Calculated properties

With transition-state theory on HSE06-D3(BJ)//r²SCAN+rVV10 with a CCSD(T) cluster correction, we obtain for the reaction O-SiHCl2* + N2O → O-SiCl2(OH)* + N2 (oxidant's insertion; following O-H* + SiHCl3 → O-SiHCl2* + HCl; the grafted Si is bonded to one O of the surface) on α-cristobalite SiO2(101) with 4.9 single silanols per nm² (1.63 nm² cell) (remark: not checked against measurements) a common logarithm of the reaction rate in s⁻¹ per open site under 1 Torr of reactant gas at 100 °C of -21.4, a common logarithm of the reaction rate in s⁻¹ per open site under 1 Torr of reactant gas at 200 °C of -16.2, a common logarithm of the reaction rate in s⁻¹ per open site under 1 Torr of reactant gas at 300 °C of -12.7, a common logarithm of the reaction rate in s⁻¹ per open site under 1 Torr of reactant gas at 400 °C of -10.3, a log10(k/s⁻¹) from the adsorbed state at 100 °C of -14.9 and a log10(k/s⁻¹) from the adsorbed state at 200 °C of -9.1.

With transition-state theory on HSE06-D3(BJ)//r²SCAN+rVV10, we obtain for the etch step (*Si)2(*SiI)SiI + HF(g) → (*Si)2(*SiI)SiF + HI(g) (HF replacing I) on Si(100)-(2×1):I with one I per dimer atom (simulation box with 1.18 nm² in-plane area) (remark: r2SCAN+rVV10 missed its lab check on barriers; includes the strain of a crowded layer) a log10 of the elementary-step rate per free surface site in s⁻¹ from the gas at p = 1 Torr and T = 25 °C of -15.9, a log10 of the elementary-step rate per free surface site in s⁻¹ from the gas at p = 1 Torr and T = 250 °C of -7.8, a log10 of the elementary-step rate per free surface site in s⁻¹ from the gas at p = 1 Torr and T = 600 °C of -3.4, a log10(k/s⁻¹) for barrier crossing from the adsorbed state at 25 °C of -10.4 and a log10(k/s⁻¹) for barrier crossing from the adsorbed state at 250 °C of -1.1.

With transition-state theory on HSE06-D3(BJ)//r²SCAN+rVV10 with a ωB97M-V cluster correction, we obtain for the etch step (*Ge)(*GeH)2Ge(OH) + H2O(g) → (*Ge)(*GeH)Ge(OH)2 + *GeH2 (H2O breaking the Ge-Ge chain bond) on Ge(110) with a monolayer of H (one on each outermost Ge atom) (simulation box with 1.36 nm² in-plane area) (remark: r2SCAN+rVV10 missed its lab check on barriers) a log10 of the elementary-step rate per free surface site in s⁻¹ from the gas at p = 1 Torr and T = 25 °C of -29.2, a log10 of the elementary-step rate per free surface site in s⁻¹ from the gas at p = 1 Torr and T = 250 °C of -15.9, a log10 of the elementary-step rate per free surface site in s⁻¹ from the gas at p = 1 Torr and T = 600 °C of -8.7, a log10(k/s⁻¹) for barrier crossing from the adsorbed state at 25 °C of -25.1, a log10(k/s⁻¹) for barrier crossing from the adsorbed state at 250 °C of -9.8 and a log10(k/s⁻¹) for barrier crossing from the adsorbed state at 600 °C of -1.7.